DFT results

monoclinic Ga₂AlCu₆Mg₃ [C2/m] / HSE06 / heat of formation -0.14 eV per atom
orthorhombic SnGeSTe [Pmn2₁] / rVV10 / heat of formation -0.34 eV per atom